* Sr2ZrIrO6 in #12: GGA-PBEsol density of states N(E) averaged over approximately E_F ± 0.2 eV 0.499 states/eV per atom, spin polarization ratio near the Fermi energy -23.42 %, highest spin moment of any atom 0.318 Bohr magnetons
* chalcopyrite CuTlTe2, on the lattice of CuInTe2: r2SCAN meta-GGA density of states N(E) averaged over approximately E_F ± 0.2 eV 0.065 states/eV per atom
* Pt2Al3 in #194: r²SCAN-L density of states N(E) averaged over approximately E_F ± 0.2 eV 0.415 states/eV per atom
* RbRuTe2 in #15, at 1.5 GPa: r2SCAN meta-GGA density of states N(E) averaged over approximately E_F ± 0.2 eV 0.604 states/eV per atom